Task: estimate the GGA-PBEsol result for Hf-site Zr in HfNbN2 in P3m1, #156 (substitution level 1/9).
Answer: density of states within about 0.4 eV of the Fermi level 0.351 states/eV per atom

Q: What does GGA-PBE give for Zr-site vanadium in HfZr2TiO8 in P-42m, #111 (substitution level 1/4)?
A: The net spin moment of the cell is 1 μB and the largest spin moment on one atom is 1.075 μB.

Task: estimate the GGA-PBE result for Zr3Ga2 (100) in P4/mbm, #127 (14.5 Å slab).
Answer: density of states within about 0.2 eV of the Fermi level 1.172 states/eV per atom

Task: estimate the r²SCAN result for Cu-site Pt in LiBeIrCu in F-43m, #216 (substitution level 1/8).
Answer: lattice constant a 5.570 Å, mean distance from the doped site to its 8 nearest neighbours 2.410 Å and change in volume per atom 1.090 %

Task: estimate the SevenNet-l3i5 (machine-learned potential) result for PdTeSe (001) in C2/m, #12 (17.3 Å slab).
Answer: surface energy 0.23 J/m2

Task: estimate the LDA result for Sn-site In (next to 4 Sn) in Sn5Ge3Si2 in Cm, #8 (substitution level 1/15).
Answer: density of states within about 0.4 eV of the Fermi level 0.118 states/eV per atom

Task: estimate the GGA-PBEsol result for Mo-site vanadium in TiMoCoAl5 in P4/mmm, #123 (substitution level 1/4) (remark: doubtful: it includes the strain energy of another functional's geometry).
Answer: substitution energy 0.18 eV

Q: What does GGA-PBEsol give for Nb-site Bi (site 1 of 5) in TaNb5N6 in Cm, #8 (substitution level 1/15)?
A: The substitution energy is 6.42 eV.

Task: estimate the GGA-PBE result for the (110) face of tetrataenite (NiFe) (7.0 Å slab).
Answer: work function 4.28 eV

Task: estimate the revPBE result for YInZn2Si2N6 in P1, #1.
Answer: hole mass (harmonic mean over directions) 1.432 m_e and energy of mixing from YZnSiN3 and InZnSiN3 in the Cc structure 1.099 meV/atom

Task: estimate the GGA-PBE result for the (110) surface of V2MnFe in P4/mmm (8.0 Å film) (remark: doubtful).
Answer: work function 4.68 eV

Q: What does GGA-PBE give for LiCa in P4/mmm?
A: The resistivity times mean free path, ρλ (along c) is 10.91 10⁻¹⁶ Ω m².

Q: What does PBE+D3(BJ) give for SnSiO4 (100) in Pmn2_1, #31 (4.4 Å slab)?
A: The electron affinity is 6.63 eV.

Task: estimate the PET-OMat-S (machine-learned potential) result for a neutral missing S atom (next to 1 Cd and 3 Zn) in CdZnS2 in R3m, #160 (28-atom cell, μ_i = μ_i(pure element)).
Answer: formation energy 3.03 eV

Q: What does vdW-DF-C09 give for Ti substituting for In in YScInN3 in Imm2 (1 in 9)?
A: The theoretical widest gap near the Fermi level is 1.038 eV and the theoretical gap between filled and empty levels is 0.000 eV.

Task: estimate the SevenNet-0+D3(BJ) (machine-learned potential) result for rutile tin dioxide (001) in P4_2/mnm, #136 (6.4 Å slab).
Answer: surface energy 1.88 J/m2